r²SCAN+SOC run on Pd6Al5 [C2/m, #12], copper atom occupying a palladium lattice site (Cu_Pd) (13-fold site), 1/18 substitution (remark: doubtful: it includes the strain energy of another functional's geometry) finished: substitution energy E_sub = 1.19 eV
r2SCAN run on Ti2Pd2Sn [R-3m, #166], (0001) surface plane, 14.2 Å thick film finished: magnetic moment = 0.26 μB/atom
PBEsol run on Hf6MnZn5 [Immm, #71], (001) surface plane, 20.5 Å thick film finished: average DOS within approximately ±0.2 eV of the Fermi level = 0.642 states/eV per atom
PET-MAD-S 1.6 (machine-learned potential) run on Fr8HfZrTe8 [Amm2, #38] finished: bulk modulus = 10 GPa
r2SCAN run on GaAl2BP4 [P3m1, #156], (11-20) surface plane, 5.5 Å thick film finished: conduction band minimum below the vacuum level = 4.76 eV
optB88-vdW run on KScSe2 [R3m, #160], (11-20) surface plane, 13.8 Å thick film finished: computed bandgap = 1.45 eV
HSE06 run on CsAcTe2 [R-3m, #166], (11-20) surface plane, 7.2 Å thick film finished: computed bandgap = 2.01 eV
r2SCAN run on Ti5Ru3 [P4/mmm], (110) surface, 8.6 Å film finished: ⟨dNN⟩ = 2.541 angstrom, distance between the top and bottom atomic planes of the slab = 6.501 angstrom, separation of the closest pair of atoms = 2.512 angstrom
r2SCAN run on CeCu2In [Fm-3m] finished: average DOS within approximately ±0.4 eV of the Fermi level = 0.733 states/eV per atom
r2SCAN run on Sc2IrRu3As4 [C222, #21] finished: average DOS within approximately ±0.4 eV of the Fermi level = 0.425 states/eV per atom
r²SCAN+rVV10 run on Sr2CdO3 [P-3m1, #164], (10-10) surface plane, 12.3 Å thick film finished: surface formation energy = 1.57 J m-2
MGGAC run on TiGaAl [I4_1/amd, #141], neutral vacant aluminum site (Va_Al), 24-atom supercell finished: average DOS within approximately ±0.4 eV of the Fermi level = 0.441 states/eV per atom